Computed values

Formula; Case; Functional; Remark; min E_seg vs. substitutional solute in bulk TiSi₂ (E_seg < 0: segregation favored) [eV]
substitutional P on a Si site at the C54 TiSi₂(001)/N-terminated TiN(111) coincidence interface; 1 solute atom/1.38 nm², supercell matching 7:19 surface cells, rotation θ = 4.2°, ε(TiN) = -3.1%, -3.6%, with a < b < c; DFT (r2SCAN); "not checked against measurements; an idealized interface, with no sites tried inside the TiN; may depend strongly on the coverage"; -0.22
Zr substituting for Ti at the (113) twin boundary in C54 TiSi2; one solute atom per 0.72 nm², with a the shortest axis and c the longest; DFT (r2SCAN); not checked against measurements; -0.44